Simulation summary

compound & space group & system & method & remark & result \\
\hline
HoMnO4 & I41/amd & (100) surface & HSE06, as a correction to r2SCAN+rVV10 & 4f levels left out & HSE06-calculated ionization energy (IE) 7.92 eV; EA (HSE06) 4.82 eV \\
monoclinic ZnFeSi2O6 & C2/c, #15 & (110) slab & HSE06, as a correction to r2SCAN+rVV10 & about 0.8 eV less on a face of like energy & HSE06-calculated ionization energy (IE) 6.24 eV; HSE06 electron affinity of the most stable surface 3.37 eV \\
tetragonal copper aluminum telluride & I-42d, #122 & (110) slab & HSE06, as a correction to r2SCAN+rVV10 & - & HSE06-calculated ionization energy (IE) 5.42 eV; EA (HSE06) 3.16 eV \\
CsLaZnTe3 & Cmcm & (010) surface & HSE06, as a correction to r2SCAN+rVV10 & - & HSE06-calculated ionization energy (IE) 3.49 eV; HSE06 electron affinity of the most stable surface 1.37 eV \\
tetragonal Cu2BeSiS4 & I-4, #82 & (110) slab & HSE06, as a correction to r2SCAN+rVV10 & a learned potential puts a cut that couldn't be used 0.14 J/m² lower & HSE06-calculated ionization energy (IE) 6.10 eV; EA (HSE06) 3.11 eV \\
rhombohedral Tl2PbW2O8 & R-3m, #166 & (0001) slab & HSE06, as a correction to r2SCAN+rVV10 & the crystal distorts in a learned potential & HSE06-calculated ionization energy (IE) 6.03 eV; EA (HSE06) 1.55 eV \\
monoclinic Ag2In2TeSe3 & C2, #5 & (001) slab & HSE06, as a correction to r2SCAN+rVV10 & from the mean of two faces 0.3 eV apart & HSE06-calculated ionization energy (IE) 5.76 eV; HSE06 electron affinity of the most stable surface 4.75 eV \\
molybdomenite (lead selenite) & - & (001) slab & HSE06, as a correction to r2SCAN+rVV10 & - & HSE06-calculated ionization energy (IE) 6.07 eV; EA (HSE06) 2.04 eV \\
Zn2InSbO6 & R3 & (11-20) surface, against: water & HSE06, as a correction to r2SCAN+rVV10 & - & HSE06-calculated ionization energy (IE) 8.43 eV; EA (HSE06) 5.28 eV \\
ilmenite-type ZnTiO3 & R-3 & (01-12) surface, against: water & HSE06, as a correction to r2SCAN+rVV10 & - & HSE06-calculated ionization energy (IE) 7.63 eV; EA (HSE06) 2.86 eV \\
tetragonal Ag2BeSiS4 & I-4, #82 & (110) slab & HSE06, as a correction to r2SCAN+rVV10 & a learned potential puts a cut that couldn't be used 0.07 J/m² lower & HSE06-calculated ionization energy (IE) 6.45 eV; EA (HSE06) 3.02 eV \\
monoclinic Ga2AlAsSe3 & Cm, #8 & (001) slab & HSE06, as a correction to r2SCAN+rVV10 & from the mean of two faces 0.7 eV apart & HSE06-calculated ionization energy (IE) 5.92 eV; HSE06 electron affinity of the most stable surface 4.54 eV \\